{"compound": "AuGaNb2", "space_group": "P4/mmm", "method": "r²SCAN", "V_zz at the Au nucleus [×10²¹ V/m²]": -25.8, "electric field gradient asymmetry η at the gold nucleus": 0.00}
{"compound": "CuFeZr2", "space_group": "Fm-3m", "method": "r²SCAN", "magnetic Curie temperature [K]": 455, "mean-field transition temperature T_MF [K]": 560, "Curie–Weiss temperature [K]": 560}
{"compound": "V5Zn2", "space_group": "I4/mmm", "method": "r²SCAN", "AFM–PM transition temperature T_N [K]": 659, "Curie–Weiss temperature [K]": -427, "energy span of the magnon dispersion [meV]": 676}
{"compound": "MgB9N", "space_group": "R-3m", "system": "Si on N's site", "method": "HSE", "(+1/0) thermodynamic transition level above the valence band edge [eV]": 1.04, "donor ionization energy (+1/0) [eV]": 1.33, "acceptor ionization energy (0/-1) [eV]": 2.00, "(0/-1) thermodynamic transition level below the conduction band edge [eV]": 0.37}
{"compound": "Ca2IrZn", "space_group": "Amm2", "method": "r²SCAN", "V_zz at the Ir nucleus [×10²¹ V/m²]": 8.16, "electric field gradient asymmetry η at the iridium nucleus": 0.40, "abs(C_Q) for Ir [MHz]": 161, "highest Ir NQR frequency [MHz]": 82.6}
{"compound": "AgCrSe4Zr", "space_group": "Imma", "method": "r2SCAN + spin-orbit coupling", "MAE per unit volume [MJ/m³]": 0.013, "magnetocrystalline anisotropy (MCA) [meV per magnetic atom]": 0.013}
{"compound": "AgAu2Ba6", "space_group": "Pnnm", "method": "r²SCAN", "V_zz at the Au nucleus [×10²¹ V/m²]": -2.10, "electric field gradient asymmetry η at the gold nucleus": 0.56, "abs(C_Q) for Au [MHz]": 27.8, "highest Au NQR frequency [MHz]": 14.6}
{"compound": "Fe3Ir", "space_group": "P63/mmc", "method": "r²SCAN", "V_zz at the Ir nucleus [×10²¹ V/m²]": -4.36, "electric field gradient asymmetry η at the iridium nucleus": 0.79, "abs(C_Q) for Ir [MHz]": 86.1, "highest Ir NQR frequency [MHz]": 47.3}
{"compound": "SrSi6N8", "space_group": "Imm2", "method": "r²SCAN", "refractive index for light polarized along the a axis": 2.052, "n_b": 2.070, "n (E ∥ c)": 2.106}
{"compound": "Hf2N2S", "space_group": "P-3m1", "system": "O incorporated on the N sublattice, at the chemical potential limit most favorable to the defect", "method": "r2SCAN with HSE06 band edges", "remark": "further charges may be stable", "defect formation energy at mid-gap [eV]": -0.59}
{"compound": "Hf2Ru3Sb2", "space_group": "R3m", "method": "HSE06 + spin-orbit coupling", "intrinsic electrical conductivity divided by the relaxation time at 600 K [×10¹⁸ per Ω m s]": 0.00083, "intrinsic electrical conductivity divided by the relaxation time at 900 K [×10¹⁸ per Ω m s]": 0.046}
{"compound": "Ir2PtRh9", "space_group": "P4/mmm", "system": "Ir-193 Mossbauer data", "method": "r²SCAN", "quadrupole splitting (QS) at the Ir site [mm/s]": -0.19}
{"compound": "tetragonal TiAl (110)/cubic Rb3AuO (100) interface", "method": "r2SCAN+rVV10 with HSE06 band edges", "remark": "this method failed a lab check: a barrier's change between two metals on one substrate", "n-type SBH [eV]": -0.08, "p-type SBH [eV]": 1.04}
{"compound": "Au2Cu3Y", "space_group": "P6/mmm", "method": "r²SCAN", "V_zz at the Au nucleus [×10²¹ V/m²]": -14.2, "electric field gradient asymmetry η at the gold nucleus": 0.00, "abs(C_Q) for Au [MHz]": 187, "highest Au NQR frequency [MHz]": 93.6}
{"compound": "AgFeO4", "space_group": "P-1", "method": "HSE", "calculated smallest valence-to-conduction band separation at the same k-point [eV]": 0.87}
{"compound": "α-Zn2V2O7", "space_group": "C2/c", "system": "V on Zn's site", "method": "r2SCAN with HSE06 band edges", "donor ionization energy (+1/0) [eV]": 0.81}
{"compound": "Ba3O26Si4Ta6", "space_group": "P-62m", "system": "at a temperature of 600 K", "method": "r²SCAN", "percent of heat-carrying phonon scattering due to four-phonon processes": 17, "percentage of lattice thermal conductivity from wave-like tunnelling": 45}
{"compound": "CrGaMn", "space_group": "I4mm", "method": "r2SCAN + spin-orbit coupling", "MAE per unit volume [MJ/m³]": 0.046, "magnetocrystalline anisotropy (MCA) [meV per magnetic atom]": 0.0061}
{"compound": "ScAu6Zn8", "space_group": "R-3", "method": "r²SCAN", "V_zz at the Au nucleus [×10²¹ V/m²]": -14.1, "electric field gradient asymmetry η at the gold nucleus": 0.48}
{"compound": "KMo(SO4)2", "space_group": "P-3", "method": "r2SCAN + spin-orbit coupling", "orbital contribution to the Mo magnetic moment with spins oriented along the c axis [μB]": -0.063, "local orbital moment on Mo for spin quantisation along the a axis [μB]": -0.070}
{"compound": "IrRhV2", "space_group": "Cmmm", "system": "Ir-193 Mossbauer data", "method": "r²SCAN", "quadrupole splitting (QS) at the Ir site [mm/s]": 1.42, "V_zz at the Ir nucleus [×10²¹ V/m²]": 8.15}
{"compound": "B2Na2O7Y2", "space_group": "P21/c", "system": "at a temperature of 300 K", "method": "r²SCAN", "cutoff frequency for 50% of the phonon heat transport in 100 nm grains [cm⁻¹]": 61}
{"compound": "A15 Cr3Ir", "method": "r2SCAN + spin-orbit coupling", "Cr orbital moment for magnetization along [110] [μB]": 0.013}
{"compound": "FeNa4O6Pt", "space_group": "C2", "method": "r2SCAN+U", "root mean square displacement (RMSD) of Pt along the crystallographic a axis at 298 K [angstrom]": 0.054, "u_rms(Pt) along b at 298 K [angstrom]": 0.054, "u_rms of Pt along c at 298 K [angstrom]": 0.060, "root mean square displacement (RMSD) of O along the crystallographic a axis at 298 K [angstrom]": 0.077, "u_rms(O) along b at 298 K [angstrom]": 0.077, "u_rms of O along c at 298 K [angstrom]": 0.078}